DFT (r2SCAN) gives ErPt4In in F-43m a R(450 nm) of 51 %, a R(550 nm) of 60 %, a R(633 nm) of 54 % and a R(650 nm) of 53 %.
r2SCAN+U predicts that Ca₂NpVO₆ in No. 14 has a Np 6d electron count per atom (filled states) of 1.7, a Np 6d-band center vs. VBM (occupied states) of -4.93 eV, a Np 5f electron count per atom (filled states) of 3.7, a Np 5f-band center vs. VBM (occupied states) of -2.33 eV, a V 3d electron count per atom (filled states) of 3.1 and a V 3d-band center vs. VBM (occupied states) of -2.49 eV.
DFT (r2SCAN) gives Zr₂TiIn₃ in No. 65 a mean Bader basin volume V_Bader of Zr of 18.3 Å^3, a mean Bader basin volume V_Bader of Ti of 14.6 Å^3 and a mean Bader basin volume V_Bader of In of 25.2 Å^3.
DFT (r2SCAN) predicts that LiNbO₃ (LN) in No. 62 has an electron effective mass for density of states calculations of 1.7 m₀, a 300 K effective density of conduction-band states N_C of 5.7e+19 cm^-3, an E_CB2 − E_CB1 of 0.00 eV, a hole mass of 3.1 m₀, a hole DOS effective mass of 12 m₀ and a N_v at 300 K of 1e+21 cm^-3.